At the HSE06 level, ordered CdAs1.75P0.25 (space group P1, No. 1) shows a mean atomic volume of 27.0 Å^3/atom. At the r2SCAN level, Al2AsSb (space group Pmc21) shows a mean atomic volume of 26.0 Å^3/atom.